DFT results

When the reaction TiBr4* → TiBr3* + Br* on Al-terminated γ-TiAl(110) is calculated with r²SCAN+rVV10//rev-vdW-DF2 (remark: the same calculation in rev-vdW-DF2 missed its lab check; the slab's lower magnetic state isn't used), the activation energy (E_a) relative to the adsorbed reactant state is 0.44 eV and the saddle-point energy with respect to the gaseous reactant is -2.12 eV.
When the reaction CH₃C(O)CHC(CH₂)O(a) → CH₃C(O)CHCCH₂(a) + O(a) on PtSi(011), Si termination, b < a < c axis convention is calculated with rev-vdW-DF2 (remark: this method missed its lab check), the activation energy (E_a) relative to the adsorbed reactant state is 1.34 eV.
We ran optB88-vdW//rev-vdW-DF2 on Mo–ligand bond scission on Mo(111) (Mo((CH₃)₃CN)2* → Mo((CH₃)₃CN)* + (CH₃)₃CN*) (remark: the same calculation in rev-vdW-DF2 missed its lab check) and found that its activation energy (E_a) relative to the adsorbed reactant state is 1.25 eV.
We ran optB88-vdW//rev-vdW-DF2 on the elementary step SiH₃F* + * → SiH₃* + F* on C54-TiSi₂(111) with Si termination (remark: the same calculation in rev-vdW-DF2 missed its lab check; the saddle has no imaginary mode on a rigid slab) and found that its activation energy (E_a) relative to the adsorbed reactant state is 0.50 eV and its saddle-point energy with respect to the gaseous reactant is 0.12 eV.
We ran r²SCAN+rVV10//rev-vdW-DF2 on the CCC* → C2* + C* step on the tetragonal MoSi₂(112) surface with Si termination (remark: the same calculation in rev-vdW-DF2 missed its lab check; the surface itself rearranges) and found that its activation energy (E_a) relative to the adsorbed reactant state is 1.99 eV.
When the reaction NHN* → NH* + N* on Ru(0001) is calculated with r²SCAN+rVV10//rev-vdW-DF2 (remark: the same calculation in rev-vdW-DF2 missed its lab check), the activation energy (E_a) relative to the adsorbed reactant state is 0.64 eV.
When the surface reaction SiCl₂OCH(CH₂N(CH₃)₂)(CH₃)(ads) → SiClOCH(CH₂N(CH₃)₂)(CH₃)(ads) + Cl(ads) on δ-Ni₂Si(100) (Ni termination, b < a < c setting) is calculated with r²SCAN+rVV10//rev-vdW-DF2 (remark: the same calculation in rev-vdW-DF2 missed its lab check), the activation energy (E_a) relative to the adsorbed reactant state is 0.26 eV.
When B2* → 2 B* on Rh(111) is calculated with optB88-vdW//rev-vdW-DF2 (remark: the same calculation in rev-vdW-DF2 missed its lab check), the activation energy (E_a) relative to the adsorbed reactant state is 0.59 eV.
When splitting of chemisorbed Al(C₂H₅)₂F into adsorbed Al(C₂H₅)₂ and a fluorine adatom on Al-terminated Al₃Ta(110) is calculated with RPBE//rev-vdW-DF2, the activation energy (E_a) relative to the adsorbed reactant state is 0.62 eV and the saddle-point energy with respect to the gaseous reactant is -0.05 eV.
We ran RPBE//rev-vdW-DF2 on the reaction cyclo[CH(SiI3)CHCHCHCH]* → cyclo[CH(SiI2)CHCHCHCH]* + I* on Si-terminated IrSi(011) (axes b < a < c) and found that its activation energy (E_a) relative to the adsorbed reactant state is 1.05 eV and its saddle-point energy with respect to the gaseous reactant is 0.55 eV.
We ran rev-vdW-DF2 on the reaction Zn(iPr-amd)* → Zn* + iPr-amd* on Cu(111) (iPr-amd: N,N'-diisopropylacetamidinate) (remark: this method missed its lab check; the saddle has no imaginary mode on a rigid slab) and found that its activation energy (E_a) relative to the adsorbed reactant state is 0.49 eV.
When the reaction SiCl2F* → SiClF* + Cl* on Si-terminated NiSi2(111) is calculated with optB88-vdW//rev-vdW-DF2 (remark: the same calculation in rev-vdW-DF2 missed its lab check), the activation energy (E_a) relative to the adsorbed reactant state is 0.87 eV.
We ran RPBE//rev-vdW-DF2 on the formation of surface-bound Al(CH₃)₂ and acac fragments from Al(acac)(CH₃)₂ adsorbed on the Al/Co-terminated (110) facet of CoAl (acac: acetylacetonate) (remark: the program warned about an electronic state; only an estimate, as no saddle converged; the reactant is unbound in this method, so this means little) and found that its activation energy (E_a) relative to the adsorbed reactant state is 0.85 eV.
We ran optB88-vdW//rev-vdW-DF2 on the reaction CHCHCHCHCH* → CHCHCHCHC* + H* on Ir(111) (remark: the same calculation in rev-vdW-DF2 missed its lab check) and found that its activation energy (E_a) relative to the adsorbed reactant state is 0.42 eV.
When the reaction cyclo[CH(SiCl3)CHCHCHCH]* → (Cp)* + SiCl3* on Si-terminated TaSi2(10-12) is calculated with rev-vdW-DF2 (remark: this method missed its lab check), the activation energy (E_a) relative to the adsorbed reactant state is 1.59 eV and the saddle-point energy with respect to the gaseous reactant is 0.29 eV.
We ran r²SCAN+rVV10//rev-vdW-DF2 on the reaction CH2CCHC* → CH2CCC* + H* on Ni/Si-terminated NiSi(111) (remark: the same calculation in rev-vdW-DF2 missed its lab check) and found that its activation energy (E_a) relative to the adsorbed reactant state is 1.46 eV.